First-principles data

Q: What does DFT (PBEsol) give for hexagonal In2S (P6_3/mmc, hexagonal)?
A: The calculated band gap is 0.00 eV.

Q: What does DFT (PBEsol) give for orthorhombic Fe5Pt4Co (Pmmm, orthorhombic)?
A: The calculated band gap is 0.00 eV.

Task: estimate the HSE06 hybrid DFT result for tetragonal La2CoNiC (P4/mmm, tetragonal).
Answer: calculated band gap 0.00 eV

Task: estimate the MS1 result for tetragonal K2CdSiTe4 (I-42m, tetragonal) (biaxially strained by +1% in the (110) plane).
Answer: calculated band gap 1.62 eV